First-principles data

## cubic PdLaSb (space group F-43m)
r2SCAN results
highest longitudinal piezoelectric stress constant: 0.27 C m⁻²
highest longitudinal piezoelectric charge constant: 4.7 pC/N
highest longitudinal piezoelectric g constant: 27.5 mV m/N
maximum shear piezoelectric coefficient: 8.1 pC/N
hydrostatic piezoelectric coefficient dh: 0.0 pC/N
maximum thickness-extensional electromechanical coupling k_t²: 0.4 %

## cubic CaNaSb (space group F-43m)
r2SCAN results
highest longitudinal piezoelectric stress constant: 0.00 C m⁻²
highest longitudinal piezoelectric charge constant: 0.0 pC/N
highest longitudinal piezoelectric g constant: 0.4 mV m/N
maximum shear piezoelectric coefficient: 0.1 pC/N
hydrostatic piezoelectric coefficient dh: 0.0 pC/N
maximum thickness-extensional electromechanical coupling k_t²: 0.0 %